{"formula": "cubic rhodium", "sg": "No. 225", "case": "randomly distributed I_Rh substitutional defects, 2.9 defects per 100 lattice sites", "xc": "DFT (PBEsol)", "electronic density of states at the Fermi energy, N(E_F) [states/(eV atom)]": 1.3}
{"formula": "o-hafnium oxide", "sg": "No. 29", "case": "hafnium-site tantalum neighboring hafnium-site scandium, ground-state structure at each charge state q", "xc": "DD-r2SCAN", "remark": "its two charges lie on unlike sites or axes; not checked against measurements", "acceptor ionization energy (0/-) [eV]": 5.22, "d(E_T − E_V)/dp, 0/-1 level [meV/GPa]": 18, "linear pressure coefficient of E_CBM − ε(0/-1) [meV/GPa]": -7}
{"formula": "Al2O3 on Si(001) with an interfacial SiO2 layer", "case": "Si dangling bond (backed by two Si and one O) (charge +1; 1.0 Å into the Si from the Si/SiO2 interface at the channel's upper face; nearest its centre are Si at 0.0 Å, O at 1.6 Å and Si at 2.3 Å) in a stack", "xc": "PBEsol on HSE06 geometries", "remark": "atoms' shifts narrowly missed their lab check; one small model of the interface", "defect-induced initial-state Si 2p core-level shift for one atom 3.7 Å from the defect center [eV]": 0.36, "mean initial-state Si 2p core-electron binding energy shift (ΔCEBE) induced by the defect on 2 atoms lying 3.8 Å from its centre [eV]": 0.36, "defect-induced initial-state O 1s core-level shift for one atom 3.8 Å from the defect center [eV]": 0.22, "defect-induced initial-state Si 2p core-level shift for one atom 3.9 Å from the defect center [eV]": 0.43, "defect-induced initial-state O 1s core-level shift for one atom 3.9 Å from the defect center [eV]": 0.34, "average initial-state Si 2p BE shift due to the defect for the 2 atoms in the lower-valued of 2 groups 4.0 Å from its center [eV]": 0.35}
{"formula": "Mo(110) (clean)", "case": "band of the in-plane vibration of H bonded to three Mo (mixed with the bend of CH bonded to two C and Mo; the higher in wavenumber of 2 such; one mode per cell) at the reacting site after the step C5H5* → C5H4* + H* (earlier: Cp is adsorbed alone), A_cell = 1.1 nm²", "xc": "r2SCAN+rVV10", "remark": "not checked against measurements; the product may have lower forms", "surface-normal component of the infrared intensity per cell [km/mol]": 0.6}
{"formula": "amorphous In-Ga-O with In:Ga = 1:2", "case": "In atom (bonded to 5 O; 3.45 Å from the defect) at an O vacancy (charge 0; the missing O was bonded to 2 In and 2 Ga; nearest metals In at 1.8 Å, Ga at 2.1 Å, Ga at 2.1 Å, In at 2.6 Å and Ga at 3.3 Å)", "xc": "r2SCAN meta-GGA", "remark": "such values missed their lab check, which had only other elements; a learned potential made the glass", "C_Q (e²qQ/h) of ¹¹⁵In [MHz]": 230, "EFG asymmetry parameter η": 0.68}
{"formula": "bond scission step AlCl3* → AlCl2* + Cl* on the Al/Rh-terminated (110) facet of RhAl at an initial coverage of 11.9 F* per nm²", "case": "lateral cell area: 1.01 nm²", "xc": "RPBE//rev-vdW-DF2", "remark": "the surface itself rearranges; counts from the reactant's rearranged layer; may include a further rebuilding of the surface; any barrier to entering the layer is left out", "transition-state level on the energy profile, with the gas-phase reactant as zero [eV]": 0.21}
{"formula": "amorphous multicomponent oxide with In, Ga and Zn cations in a mole ratio of 3:2:1", "case": "O atom (neighbours Ga at 1.88 Å (which has 4 O), Zn at 1.97 Å (4 O), In at 2.05 Å (5 O); 2.72 Å from the defect) at an O vacancy (charge 0; the missing O was bonded to 1 In and 2 Ga; nearest metals Ga at 1.5 Å, In at 1.9 Å, Ga at 2.2 Å, Ga at 3.4 Å and Ga at 3.5 Å)", "xc": "r2SCAN with a full core hole", "remark": "such values missed their lab check; a learned potential made the glass", "shift in the O K-edge absorption threshold with respect to the same atom without the defect [eV]": 0.02, "defect-induced shift of the same atom's O K-edge absorption centroid [eV]": -0.16}
{"formula": "tetragonal tantalum", "sg": "No. 136", "case": "interstitial carbon diffusion, along the fastest axis, almost isotropic, CH4 and H2 partial pressures of 1 bar each, dilute-solution approximation, compound formation neglected", "xc": "r2SCAN + harmonic transition-state theory", "remark": "this method missed its lab check on diffusivities; beyond the dilute limit, so only a formal value", "log10 permeability in atoms/(m·s) at 100 °C": 12.5, "log10 permeability in atoms/(m·s) at 400 °C": 19.4, "log10 permeability in atoms/(m·s) at 800 °C": 22.7}
{"formula": "single Ni adatom on Pt(111) with both in-plane lattice constants reduced by 1.5%", "xc": "transition-state theory on RPBE with r2SCAN+rVV10's prefactor", "remark": "not checked against measurements", "single-path hopping rate in the most favourable direction at 25 °C [s⁻¹]": 6.9e+08, "single-path hopping rate in the most favourable direction at 100 °C [s⁻¹]": 3.7e+09, "single-path hopping rate in the most favourable direction at 250 °C [s⁻¹]": 2.5e+10, "single-path hopping rate in the most favourable direction at 400 °C [s⁻¹]": 7.4e+10}
{"formula": "gas-phase metathesis reaction Ta(N(CH3)2)5 + BH3 ⟶ TaH(N(CH3)2)4 + BH2N(CH3)2", "xc": "ωB97M-V//ωB97X-D3(BJ)", "remark": "not checked against measurements", "TS enthalpy at 298 K relative to separated reactants (singlet pathway, step 2 of 2) [kJ mol⁻¹]": -107.2}
{"formula": "Mo replacing Cu at the coincident-site interface formed by Al-terminated θ-CuAl2(001) and O-terminated α-quartz SiO2(0001)", "case": "solute coverage 1 atom per 1.08 nm², 3:5 coincidence cell, 15° rotation, SiO2 strained 3.5% and -0.4%", "xc": "DFT (PBEsol)", "remark": "the same calculation in r2SCAN missed its lab check; an idealized interface, with no sites tried inside the SiO2; the partner has distorted; the conductor would break within itself first; the fracture surfaces are metastable; the bare oxygen-rich face may have a lower form", "change in Griffith work of interfacial separation per solute atom (Rice-Wang, negative if embrittling), solute on the CuAl2 fracture surface [eV]": 0.71}
{"formula": "clean surface of Al2O3 in the amorphous phase", "case": "B atom (in BCl2; bonded to 2 Cl, and to 2 O of the surface) of reacted BCl3 (split into BCl2 (on Al and O) and Cl (on Al)), surface concentration Γ = 0.90 nm⁻²", "xc": "r2SCAN on r2SCAN+rVV10 geometries", "remark": "one small patch, and a learned potential made the glass; other products may be lower", "initial-state Bader charge of B (no core hole) [e]": 2.20, "Bader atomic charge q(B) in the core-hole final state, hole charge counted [e]": 1.30, "gain in QTAIM electron population of the adsorbate due to the core hole (exaggerates the charge transfer)": 0.77}